Meep, on r²SCAN with the gap of HSE06 predicts that As2Cd3Ga2P2S4Si2 [Pc, No. 7] has an efficiency η of a metalens zone (λ = 633 nm) of 80 %.
Meep, on r²SCAN with the gap of HSE06 gives LiMo2O8ScW [Cmc2_1, No. 36] an efficiency η of a metalens zone (λ = 633 nm) of 72 %.
Meep, on r²SCAN with the gap of HSE06 gives pyrochlore bismuth pyrostannate an efficiency η of a metalens zone (λ = 633 nm) of 45 %.
Meep, on r²SCAN+rVV10 with the gap of HSE06 gives quadruple perovskite Hg3O12PbTi4 [Im-3, No. 204] an efficiency η of a metalens zone (λ = 633 nm) of 74 %.